{"formula": "N_O near the a-HfO₂/a-InGaZn₄O₇ interface", "case": "d = 1.7 Å from interface 2 into a-HfO₂, local coordination 3 × Hf", "xc": "HISS", "remark": "one site in one model; shallow levels aren't counted; includes a wider rearrangement of the stack; a more oxidized form may be more stable", "stable charge with the Fermi level at the VBM of amorphous InGaZn4O7 [e]": 5, "stable charge with the Fermi level at the CBM of amorphous InGaZn4O7 [e]": -1}